Calculations on Br2K (space group I4/mmm) with r2SCAN+rVV10 yield a smallest principal plasma frequency ħω_p of 0.09 eV, a solar absorptance αs (flat surface) of 64 %, a −ε1/ε2 at 633 nm of 7.15, a reflectance (633 nm) of 36 % and a T_vis (10 nm film) of 98 %.
Calculations on Al3Ga2Pt3Si (space group Imm2) (wavelength: 532, thickness: 10) with DFT-PBEsol yield a smallest principal plasma frequency ħω_p of 6.41 eV, a reflectance (532 nm) of 62 %, a −ε1/ε2 at 532 nm of 1.31, a L* colour parameter of 86, a colour coordinate a* of 2 and a b* of 48.